Relaxed structures from a DFT study of these cases:
- bulk polar (Pca21) Hf0.5Zr0.5O2; ordered alloy, stress-free
- bulk CsCl-type RuAl; stress-free
- a shorted capacitor of polar (Pca21) Hf0.5Zr0.5O2 (001) between RuAl(110) electrodes; 8 cation planes thick, ordered alloy, CsCl-type RuAl strained to fit the film, abrupt single-domain model

They can include metastable forms, forms that only their symmetry keeps from distorting, and reference structures, such as a clean host or a free molecule. Many lattices were held, and may come from another functional. Learned potentials proposed many of the starting structures, and made any amorphous part.

A periodic stack of film and electrode (30 Al, 3 F, 24 Hf, 93 O, 30 Ru and 24 Zr atoms), relaxed in r2SCAN+rVV10 with its third lattice vector free:
204
Lattice="5.2453 0 0 0.0046 15.1053 0 1.0752 -3.8093 31.0259" pbc="T T T"
Zr 2.498 7.684 0.03
Hf 5.136 9.955 0.01
Zr 2.462 12.619 0.039
Hf 5.01 15.021 0.135
O 0.759 1.602 0.707
O 3.496 6.029 0.693
O 0.805 6.66 0.673
O 3.392 10.973 0.656
O 0.732 11.656 0.709
O 3.358 0.953 0.758
O 4.074 3.56 1.185
O 1.434 4.039 1.16
O 4.053 8.64 1.238
O 1.371 14.05 1.178
O 1.392 9.033 1.288
O 4.01 13.592 1.291
Hf 0.199 2.612 2.489
Zr 2.852 4.983 2.481
Hf 0.208 7.643 2.521
Hf 0.186 12.665 2.545
Zr 2.784 -0.072 2.551
Zr 2.823 9.988 2.554
O 4.584 0.904 3.195
O 1.942 1.639 3.206
O 4.605 5.945 3.214
O 1.972 6.683 3.178
O 4.593 10.97 3.223
O 1.972 11.721 3.175
O 3.892 3.583 3.738
O 1.254 3.994 3.733
O 3.902 8.605 3.775
O 1.254 9.017 3.791
O 3.885 13.656 3.79
O 1.236 14.052 3.759
Zr 2.481 2.618 5.043
Hf 5.113 4.937 5.034
Hf 5.097 -0.083 5.051
Zr 2.485 7.628 5.068
Hf 5.107 9.964 5.067
Zr 2.487 12.668 5.068
O 3.332 0.879 5.691
O 0.709 1.625 5.726
O 3.345 5.901 5.695
O 0.711 6.652 5.722
O 3.332 10.934 5.697
O 0.701 11.693 5.714
O 4.055 3.566 6.29
O 1.409 3.988 6.292
O 4.051 8.595 6.313
O 1.406 9.015 6.312
O 4.052 13.642 6.307
O 1.407 14.055 6.293
Zr 2.817 -0.075 7.578
Hf 5.449 2.621 7.571
Zr 2.833 4.955 7.58
Hf 5.454 7.644 7.585
Zr 2.826 9.98 7.594
Hf 5.445 12.685 7.573
O 4.601 0.9 8.235
O 1.972 1.659 8.217
O 4.612 5.922 8.237
O 1.99 6.695 8.204
O 4.608 10.96 8.233
O 1.981 11.73 8.198
O 1.253 -1.042 8.822
O 3.909 3.569 8.829
O 1.262 3.995 8.835
O 3.912 8.6 8.841
O 1.266 9.026 8.838
O 3.902 13.645 8.827
Hf 5.098 -0.09 10.089
Zr 2.481 2.615 10.107
Hf 5.104 4.944 10.107
Zr 2.487 7.629 10.117
Hf 5.103 9.968 10.103
Zr 2.482 12.664 10.094
O 3.317 0.859 10.719
O 3.315 5.871 10.706
O 0.685 6.692 10.711
O 3.313 10.916 10.705
O 0.684 11.717 10.719
O 0.697 1.635 10.753
O 1.388 -1.048 11.345
O 4.039 3.554 11.365
O 1.404 3.993 11.381
O 4.043 8.59 11.375
O 1.396 9.035 11.361
O 4.041 13.632 11.355
Zr 2.812 -0.092 12.602
Hf 5.453 2.615 12.614
Hf 5.476 7.65 12.612
Zr 2.835 9.982 12.63
Hf 5.449 12.67 12.594
Zr 2.855 4.957 12.652
O 4.712 5.841 13.129
O 2.067 6.776 13.103
O 4.625 0.847 13.209
O 1.998 1.674 13.229
O 4.666 10.888 13.161
O 2.021 11.775 13.151
O 3.898 -1.495 13.893
O 1.267 -1.04 13.874
O 3.951 3.517 13.901
O 1.284 3.996 13.918
O 3.958 8.561 13.917
O 1.311 9.051 13.895
Hf 5.061 -0.102 15.069
Zr 2.453 2.607 15.122
Hf 5.1 4.994 15.088
Zr 2.491 7.597 15.087
Hf 5.081 9.981 15.088
Zr 2.431 12.634 15.106
O 3.206 5.729 15.333
O 0.609 6.843 15.446
O 3.233 10.812 15.479
O 0.554 11.81 15.526
O 3.282 0.834 15.649
O 0.616 1.679 15.644
O 1.271 -0.957 16.433
O 3.914 -1.456 16.472
O 3.984 3.501 16.452
O 1.31 4.03 16.53
O 1.314 9.113 16.465
O 3.993 8.563 16.597
F 4.775 5.798 17.347
F 2.212 6.784 17.421
F 2.078 11.969 17.47
Hf 5.352 12.734 17.533
Zr 2.743 -0.003 17.592
Hf 5.437 2.5 17.57
Zr 2.901 4.788 17.599
Hf 5.566 7.715 17.598
Zr 2.797 9.985 17.641
O 2.065 1.836 17.87
O 4.539 10.983 17.974
O 4.641 0.731 18.215
Ru 5.481 -0.981 19.841
Ru 3.698 11.596 19.949
Ru 1.872 1.595 19.999
Ru 3.613 4.117 19.999
Ru 1.867 9.047 19.965
Al 4.45 1.527 20.097
Ru 5.239 6.541 20.072
Al 0.966 4.063 20.173
Al 2.613 6.555 20.218
Al 4.492 9.016 20.182
Al 1.087 11.55 20.218
Al 2.785 -1.039 20.26
Al 4.536 -2.229 22.048
Al 1.013 0.254 22.088
Ru 3.648 0.303 22.14
Al 2.717 2.784 22.114
Al 0.964 7.791 22.13
Al 2.777 10.346 22.086
Ru 5.37 10.315 22.146
Ru 1.903 -2.269 22.152
Ru 5.353 2.745 22.163
Ru 1.823 5.282 22.225
Al 4.45 5.259 22.188
Ru 3.594 7.791 22.198
Al 2.762 -0.986 24.182
Ru 5.374 -1.01 24.151
Ru 1.876 1.495 24.208
Al 4.5 1.531 24.233
Ru 3.559 4.015 24.206
Ru 5.352 6.53 24.208
Al 4.506 9.042 24.23
Ru 1.891 9.073 24.162
Al 1.032 11.578 24.179
Ru 3.669 11.589 24.156
Al 0.94 3.978 24.262
Al 2.728 6.554 24.283
Ru 1.893 -2.262 26.203
Al 4.507 -2.254 26.25
Al 0.975 0.215 26.217
Al 4.459 5.246 26.201
Al 1.046 7.815 26.248
Al 2.813 10.349 26.208
Ru 3.623 0.261 26.275
Ru 5.301 2.741 26.349
Al 2.699 2.779 26.284
Ru 1.81 5.265 26.341
Ru 3.67 7.809 26.341
Ru 5.428 10.328 26.251
Al 6.158 -3.356 28.127
Al 2.815 -1.123 28.141
Ru 1.722 1.459 28.306
Ru 3.587 4.127 28.338
Ru 5.197 6.576 28.278
Ru 2.123 9.041 28.294
Al 4.77 9.105 28.328
Ru 5.399 -0.909 28.37
Al 4.301 1.576 28.405
Al 1.035 3.868 28.356
Al 2.542 6.58 28.372
Ru 3.624 11.509 28.355
O 1.875 10.949 29.46
O 1.982 -0.36 29.627
O 5.267 4.758 29.627
O 4.51 0.379 29.829
O 2.616 5.437 29.834
O 4.628 10.195 29.854
Zr 3.587 -1.176 30.999
Hf 6.228 1.152 30.962

A periodic stack of film and electrode (30 Al, 3 F, 24 Hf, 93 O, 30 Ru and 24 Zr atoms), relaxed in r2SCAN+rVV10 with its third lattice vector free:
204
Lattice="5.2453 0 0 0.0046 15.1053 0 1.0166 -4.3711 31.0512" pbc="T T T"
Zr 2.337 7.605 0.089
Hf 5.143 9.852 0.212
O 3.423 0.863 0.541
O 3.39 5.909 0.624
O 0.796 1.501 0.684
O 3.382 10.904 0.761
O 0.851 11.529 0.795
O 0.74 6.529 0.947
O 4.065 3.516 1.011
O 4.084 13.55 0.988
O 1.405 3.96 1.134
O 1.442 13.989 1.144
O 4.007 8.483 1.307
O 1.387 8.937 1.401
Zr 2.802 -0.064 2.376
Hf 0.174 2.589 2.406
Hf 0.192 12.671 2.442
Zr 2.755 4.967 2.453
Zr 2.81 10.001 2.596
Hf 0.162 7.607 2.657
O 4.558 0.916 3.137
O 1.929 1.608 3.128
O 4.51 5.917 3.246
O 4.598 10.965 3.22
O 1.927 11.696 3.222
O 1.937 6.62 3.292
O 3.857 13.652 3.632
O 3.833 3.563 3.654
O 1.187 3.95 3.698
O 1.219 14.051 3.686
O 3.867 8.612 3.833
O 1.235 8.998 3.858
Hf 5.086 -0.088 4.955
Zr 2.455 2.589 4.977
Hf 5.074 4.92 5.013
Zr 2.47 12.688 5.002
Zr 2.463 7.627 5.114
Hf 5.09 9.984 5.084
O 3.323 0.883 5.65
O 0.698 1.599 5.694
O 3.333 5.9 5.743
O 0.673 6.627 5.747
O 3.312 10.95 5.698
O 0.704 11.693 5.717
O 4.05 13.65 6.218
O 1.396 14.059 6.23
O 4.032 3.547 6.251
O 1.395 3.964 6.262
O 4.033 8.605 6.336
O 1.381 9.003 6.347
Zr 2.794 -0.071 7.513
Hf 5.431 2.613 7.529
Hf 5.423 12.685 7.519
Zr 2.8 4.943 7.564
Hf 5.418 7.636 7.594
Zr 2.803 9.989 7.588
O 4.57 0.916 8.21
O 1.934 1.638 8.229
O 1.948 6.666 8.233
O 4.587 10.965 8.223
O 1.951 11.728 8.18
O 4.567 5.923 8.273
O 1.227 -1.042 8.751
O 3.877 3.564 8.818
O 1.224 3.977 8.829
O 3.877 8.598 8.845
O 1.233 9.01 8.849
O 3.872 13.657 8.76
Hf 5.1 -0.087 10.025
Zr 2.473 12.655 10.04
Zr 2.458 2.624 10.095
Hf 5.075 4.939 10.101
Zr 2.451 7.635 10.117
Hf 5.069 9.964 10.094
O 3.34 0.901 10.71
O 3.285 10.911 10.687
O 0.656 11.715 10.667
O 0.71 1.596 10.827
O 3.303 5.889 10.764
O 0.668 6.658 10.763
O 1.396 -1.054 11.25
O 4.042 -1.438 11.286
O 4.033 3.56 11.385
O 1.384 3.988 11.389
O 4.001 8.585 11.369
O 1.363 9.02 11.369
Zr 2.768 -0.053 12.518
Hf 5.417 12.643 12.516
Hf 5.456 2.629 12.643
Hf 5.417 7.658 12.623
Zr 2.808 9.973 12.638
Zr 2.818 4.973 12.651
O 4.611 10.904 13.147
O 1.993 11.78 13.055
O 1.963 6.712 13.225
O 1.984 1.674 13.298
O 4.612 5.897 13.288
O 4.528 0.955 13.36
O 1.215 -1.023 13.727
O 3.844 -1.437 13.796
O 3.908 8.564 13.909
O 1.22 9.034 13.906
O 3.927 3.556 13.953
O 1.273 4 13.98
Hf 5.06 -0.189 15.028
Zr 2.424 12.628 14.991
Zr 2.418 7.665 15.146
Zr 2.481 2.689 15.198
Hf 5.017 4.974 15.201
Hf 5.026 9.972 15.172
O 3.122 10.789 15.413
O 0.533 11.817 15.405
O 0.982 1.397 15.741
O 3.246 5.902 15.697
O 0.667 6.653 15.789
O 1.321 -1.111 16.17
O 3.745 1.131 16.243
O 3.92 -1.436 16.341
O 1.28 9.035 16.449
O 1.22 3.884 16.547
O 3.861 8.529 16.472
O 3.9 3.662 16.568
Hf 5.248 2.31 17.337
Hf 5.415 12.634 17.421
Zr 2.764 10.142 17.514
O 4.747 10.694 17.532
Zr 2.566 -0.138 17.556
Hf 5.338 7.672 17.6
O 2.106 12.044 17.668
Zr 2.631 5.028 17.782
O 4.622 5.77 18.244
O 1.844 1.729 18.255
O 1.911 6.925 18.265
O 5.846 -0.647 18.451
Ru 3.946 -0.541 19.736
Ru 5.609 9.538 19.745
Al 2.924 1.867 19.811
Al 4.915 4.574 19.834
Ru 2.141 11.881 19.836
Ru 5.486 2.14 19.913
Ru 3.861 6.971 19.904
Al 1.362 -0.774 20.105
Al 1.311 7.088 20.08
Ru 2.264 4.412 20.152
Al 3.01 9.485 20.223
Al 4.722 12.004 20.195
Ru 2.116 0.682 21.929
Ru 3.864 3.203 21.918
Al 3.019 -1.822 21.98
Al 4.724 0.667 21.956
Ru 5.632 5.756 21.963
Al 4.777 8.285 21.986
Al 1.225 10.733 22.002
Ru 5.643 -1.852 22.095
Al 1.203 3.182 22.108
Al 3.035 5.814 22.114
Ru 2.138 8.254 22.081
Ru 3.854 10.788 22.129
Al 2.987 1.944 24.028
Ru 5.588 1.887 24.045
Al 4.733 4.46 24.049
Ru 2.102 -3.09 24.105
Al 1.268 -0.566 24.092
Ru 3.875 -0.575 24.056
Ru 2.116 4.488 24.089
Al 1.273 6.997 24.116
Ru 3.933 7.031 24.098
Ru 5.647 9.536 24.111
Al 4.729 -3.085 24.174
Al 3.013 9.52 24.162
Al 1.196 3.097 26.01
Al 2.993 -1.818 26.12
Ru 3.85 3.182 26.104
Al 3.11 5.808 26.109
Al 4.78 8.337 26.13
Ru 5.602 -1.813 26.193
Al 4.725 0.649 26.161
Ru 2.11 0.665 26.163
Ru 5.697 5.715 26.187
Ru 2.15 8.292 26.209
Al 1.239 10.8 26.238
Ru 3.841 10.795 26.239
Ru 2.101 4.344 27.959
Al 3.188 1.778 28.084
Al 4.67 4.456 28.075
Al 1.589 6.913 28.123
Al 4.826 -3.122 28.237
Al 1.034 -0.48 28.155
Ru 5.649 2.032 28.191
Ru 4.034 7.179 28.179
Ru 2.191 -2.95 28.305
Ru 3.823 -0.786 28.341
Al 2.934 9.618 28.28
Ru 5.508 9.578 28.346
F 5.836 6.792 29.63
O 1.964 -0.881 29.674
F 2.404 1.705 29.767
O 1.932 9.144 29.779
F 4.654 4.614 29.939
O 2.009 4.349 30.01
Zr 3.448 -1.83 30.942
Hf 6.197 10.602 30.903
Hf 6.126 0.599 30.992
Zr 3.491 8.163 30.971
